Computed values

At the DFT-HSE06 level, In4GeO4 (Cmc21) shows a calculated smallest direct gap of 1.610 eV. At the DFT-r2SCAN level, In2Mg3O6 (R3m) shows a shear modulus (Hill average) of 51.40 GPa, a Young's modulus (Hill average) of 136.9 GPa, an elastic constant C11 of 221.5 GPa, an elastic constant C12 of 138.2 GPa and an elastic constant C13 of 81.83 GPa. According to DFT-HSE06, Mg2TiS4 (P-3m1) has a calculated smallest direct gap of 2.466 eV and a hole mass (harmonic mean over directions) of 0.910 m_e. According to GLLB-SC, HfInNaF6 (P312) (+1% (10-10) biaxial strain) (remark: doubtful) has a hole mass (harmonic mean over directions) of 2.858 m_e. At the rVV10 level, CB4Cl6O (R3m) (remark: without LO-TO splitting) shows a highest zone-center phonon frequency of 2106 cm-1. At the MACE-MPA-0 (machine-learned potential) level, Ga5N2P2As (Imm2) shows a shear modulus (Hill average) of 40.67 GPa, a Young's modulus (Hill average) of 105.7 GPa, a Poisson's ratio (Hill average) of 0.300, a Vickers hardness (empirical estimate) of 6.141 GPa, a longitudinal speed of sound in a polycrystal of 5.376 km/s and a transverse speed of sound in a polycrystal of 2.874 km/s. According to DFT-PBEsol, Fe3Ta2Nb (P4/mmm) has a formation energy of -0.15 eV/atom. According to DFT-r2SCAN, Al2Fe7 (P-3m1) (pressurized to 10 GPa) has a net magnetic moment of 1.77 μB/atom. According to B1WC, SnHgLi2S2Se2 (Fmm2) has a volume of 23.8 Å³/atom. According to DFT-r2SCAN, CuBaSeF (P4/nmm) has a mean electron effective mass of 0.42 m_e. At the TASK level, Ni4SiGe (Pmn21) shows a density of states within about 0.4 eV of the Fermi level of 0.383 states/eV per atom. At the DFT-r2SCAN level, GaCuMg4 (I422) (pressurized to 8 GPa) shows a change in volume of -10.54 %. According to DFT-r2SCAN, Ni4PdTi (F-43m) (uniaxial [001] strain of -1.2%) has a density of states within about 0.2 eV of the Fermi level of 0.954 states/eV per atom, an energy relative to the unstrained cell of 1.398 meV/atom and a uniaxial stress, positive in tension of -2.984 GPa. According to r2SCAN+rVV10, C4H10Br2CuN10 (P-1) (pressurized to 4 GPa) has a hole mass (harmonic mean over directions) of 2.657 m_e and a largest spin moment on one atom of 0.590 μB. At the HSE12 level, PuGe (Pnma) (+1.5% biaxial strain in the (100) plane) shows a density of states within about 0.2 eV of the Fermi level of 0.282 states/eV per atom, a spin polarisation near the Fermi level of 6.39 % and a largest spin moment on one atom of 5.018 μB. According to DFT-r2SCAN, W7BaO9 (P4/mmm) has a density of 12.71 g/cm³, a mean distance to the nearest neighbour of 2.103 Å, a lattice constant a of 4.111 Å, a lattice constant c of 12.12 Å and a mean distance from the W site to its first shell of neighbours of 2.064 Å.